First-principles data

Formula  Space group  Case  Theory  Remark  Result  observed
V8W  I4/mmm  -  HSEsol  -  density of states N(E) averaged over approximately E_F ± 0.2 eV 1.037 states/eV per atom  -
Hf2WSe3Te3  P3m1  -  HSE06  -  density of states N(E) averaged over approximately E_F ± 0.2 eV 0.150 states/eV per atom  -
Cs2UI6  Fm-3m  -  GGA-PBEsol  -  E_f -1.35 eV atom⁻¹  -
Ta3NbO10  Cm  -  GGA-PBEsol  doubtful  hole effective mass m_h* harmonically averaged over directions 2.167 m_0  -
ordered Zr0.75Ti0.25O2  I-42m  -  r²SCAN  -  conduction-band effective mass 2.76 m_0  -
Zn2TiTe4  I-42m  -  PET-OMAD-S (machine-learned potential)  -  G_VRH 11.92 GPa; Young's modulus (Voigt–Reuss–Hill average) 31.00 GPa; C11 39.98 GPa; C12 21.74 GPa; C13 20.13 GPa; C33 31.50 GPa  -
GaSc3N3As  P3m1  -  GGA-PBEsol  -  V/N 15.9 Å³ per atom  -
BeCu2SiS4  Aem2  -  LDA  -  conduction-band effective mass 0.45 m_0  -
NbIr  Pnma  -  PET-OMat-S (machine-learned potential)  -  bulk modulus B 239 GPa  NbIr (CuAu type, P4/mmm): bulk modulus 301 GPa
ordered CuScSeTe0.5S0.5  P1  in the Cu2Al2Se2TeS lattice  GGA-PBEsol  -  hole effective mass m_h* harmonically averaged over directions 0.981 m_0  -
B20 MnSi  P213  -  HSE06  -  total magnetic moment per atom 1.20 μB/atom  saturation moment per atom 0.2 μB (below Curie temperature)
Ti2Zr2O  P4/mmm  +0.8% biaxial strain in the (110) plane  r²SCAN  -  out-of-plane strain ε_⊥ for the (110) orientation -0.612 %  -
RuAl3  P6_3/mmc  -  GGA-PBEsol  -  density of states N(E) averaged over approximately E_F ± 0.2 eV 0.261 states/eV per atom  -
Ta3Cr5  Cmmm  uniaxially strained by +3% along [010], zero transverse strain  r²SCAN  -  average nearest-neighbor distance 2.600 Å; shortest bond length from Cr to its first coordination sphere 2.575 Å; maximum first-shell Cr–neighbour separation r_max 3.143 Å  -
V4CoNi4  I4/mmm  -  OFR2  -  density of states N(E) averaged over approximately E_F ± 0.2 eV 1.354 states/eV per atom  -
In2Tl2Al3Bi7  R3m  -  r²SCAN  -  ρ 7.097 g/cm3; average nearest-neighbor distance 2.845 Å; lattice parameter along the a axis 4.674 Å; length of lattice vector c 80.96 Å; avg. NN distance at the Bi site (4 neighbors) 2.874 Å  -